Computed values

crystal; system; method; remark; Arrhenius activation energy of molecular desorption (250 °C) [eV]; log10 of the rate constant of molecular desorption in s⁻¹ (150 °C); log10 of the rate constant of molecular desorption in s⁻¹ (250 °C); log10 of the rate constant of molecular desorption in s⁻¹ (350 °C)
a-SiO2 (4.1 OH/nm²); "tetrakis(dimethylamido)zirconium adsorbed on a full inhibitor layer of (dimethylamino)trimethylsilane (bound by SiMe3(NMe2) + H* → SiC3H9* + C2H7N; 2.8 per nm²), 1.45 nm² surface unit cell"; transition-state theory on ωB97M-V//r²SCAN+rVV10; "not checked against measurements; one patch of a glass that a learned potential made; the slab has a lower form; with estimated vibrations"; 0.77; 9.8; 11.6; 12.7